First-principles data

formula & method & remark & result \\
\hline
GaSe grown at 460 °C with anion share 1, incorporating 30% InSe and 10^16.25 cadmium atoms per cm³ & HSE06 defect energies in mass action & - & log10 of the holes per cm³ 15.61; log10 of the compensating charge per cm³ 12.64; supersaturation 0.326 eV \\
CdTe, doped with 10^20.6 cm⁻³ Li, grown at 1000 °C with anion share 0.9 & our DFT code (r2SCAN) & - & log10 of the holes per cm³ 20.14; acceptor level 0.0498 eV; log10 of the compensating charge per cm³ 19.78; log10 of the solubility per cm³ 21.39; supersaturation -0.137 eV \\
CuInSe2, doped with 10^18 cm⁻³ Cd, grown at 900 °C with anion share 1 and copper share 1 & VASP (PBEsol with hybrid band edges) & - & log10 of the holes per cm³ 17.76; log10 of the compensating charge per cm³ 20.78; supersaturation -0.925 eV \\
ZnTe with P impurities at 10^19.5 cm⁻³, grown at 1000 °C under conditions corresponding to 1 on a scale from anion-poor (0) to anion-rich (1) & VASP (PBEsol) & - & log10 of the holes per cm³ 19.69; log10 of the compensating charge per cm³ 15.35; supersaturation -0.0445 eV \\
gallium-doped germanium grown at 840 °C with a dopant concentration of 10^20.28 cm⁻³ & HSE (25% exact exchange in Si, 33% in Ge) defect energies with mass action & - & log10 of the holes per cm³ 20.28; log10 of the solubility per cm³ 20.67 \\
GaSe with Cd impurities at 10^17.7 cm⁻³, grown at 900 °C under conditions corresponding to 1 on a scale from anion-poor (0) to anion-rich (1) & HSE06 defect energies in mass-action equilibrium & - & log10 of the holes per cm³ 16.21; log10 of the compensating charge per cm³ 15.26 \\
SnS, doped with 10^18.46 cm⁻³ Na, grown at 310 °C with anion share 1 & our DFT code (r2SCAN) & - & log10 of the holes per cm³ 19.49; supersaturation -0.305 eV \\
solid solution of 40 mol% MoS2 in MoSe2, Ta-doped at a level of 10^20.7 cm⁻³, grown under hydrogen (10^−4 bar, 1100 °C, anion share 0.3) and thermally annealed at 675 °C & HSE06 defect energies in mass action & hydrogen from H2 or its compound with the anion, whichever gives it the lower chemical potential & log10 of the holes per cm³ 20.70; log10 of the solubility per cm³ 20.88; supersaturation -0.130 eV \\
CuI, doped with 10^16 cm⁻³ S, grown at 350 °C with anion share 0.69 & VASP (PBEsol with hybrid band edges) & - & log10 of the holes per cm³ 19.05; acceptor level 0.327 eV; log10 of the compensating charge per cm³ 18.18; log10 of the solubility per cm³ 18.19; supersaturation -0.138 eV \\
MoTe2 with Zr impurities at 10^16.48 cm⁻³, grown at 800 °C under conditions corresponding to 0.35 on a scale from anion-poor (0) to anion-rich (1) & HSE06 defect energies in mass action & - & log10 of the holes per cm³ 16.48; log10 of the solubility per cm³ 18.65; supersaturation -0.504 eV \\
InAs grown at 900 °C with anion share 0.58, incorporating 47% GaAs and 10^19.15 beryllium atoms per cm³ & HSE (33% exact exchange) defect energies in mass action & - & log10 of the holes per cm³ 19.15; log10 of the compensating charge per cm³ 15.37; supersaturation -0.164 eV \\
GaAs with Zn impurities at 10^18.5 cm⁻³, grown at 850 °C under conditions corresponding to 0 on a scale from anion-poor (0) to anion-rich (1) & VASP (PBEsol with hybrid band edges) & - & log10 of the holes per cm³ 18.50; acceptor level 0.0223 eV; log10 of the compensating charge per cm³ 14.39; supersaturation -0.364 eV \\